DFT results

We ran MACE-MPA-0 (machine-learned potential) on the (10-10) surface plane of NbTiBa2S6 (P-3m1) (film thickness 5.8 Å) and found that its surface energy per unit area is 0.28 J m⁻². We ran optB88-vdW on the (010) surface plane of SnIn (C2/m) (film thickness 4.9 Å) (remark: doubtful: it includes the strain energy of another functional's geometry) and found that its surface energy per unit area is 0.39 J m⁻². We ran r2SCAN meta-GGA on the (11-20) surface plane of ordered Mg0.5Cd0.5S (P3m1) (film thickness 6.1 Å) and found that its surface energy per unit area is 0.56 J m⁻². We ran r2SCAN+D3(BJ) on the (100) surface plane of La4N2S3 (Pnnm) (film thickness 10.2 Å) and found that its surface energy per unit area is 1.18 J m⁻². When the (100) surface plane of BiCdS2Br (C2/m) (film thickness 19.9 Å) is calculated with r2SCAN meta-GGA, the surface energy per unit area is 0.40 J m⁻². When the (100) surface plane of GaCu2BSe4 (I-4) (film thickness 10.8 Å) is calculated with DFT-LDA (remark: doubtful: it includes the strain energy of another functional's geometry), the surface energy per unit area is 1.02 J m⁻². We ran r2SCAN+rVV10 on the (010) surface plane of GaIn2Sb3 (Imm2) (film thickness 13.5 Å) (remark: doubtful: it includes the strain energy of another functional's geometry) and found that its surface energy per unit area is 0.58 J m⁻². When the (100) surface plane of In2PBr (Pmn2_1) (film thickness 6.2 Å) is calculated with RPBE (remark: doubtful: it includes the strain energy of another functional's geometry), the surface energy per unit area is 0.11 J m⁻². We ran GGA-PBE on the (100) surface plane of NiFeSi2 (P2_1) (film thickness 13.4 Å) (remark: doubtful) and found that its surface energy per unit area is 1.59 J m⁻². We ran PW91 on the (100) surface of PtPdSi (I-4m2) (6.1 Å film) (remark: doubtful: it includes the strain energy of another functional's geometry) and found that its surface energy per unit area is 1.24 J m⁻². When the (010) surface of Na2CuO2 (Immm) (4.5 Å film) is calculated with GGA-PBE, the surface energy per unit area is 0.57 J m⁻². We ran MACE-MPA-0 (machine-learned potential) on the (11-20) surface plane of LuRbSe2 (R-3m) (film thickness 6.2 Å) and found that its surface energy per unit area is 0.56 J m⁻².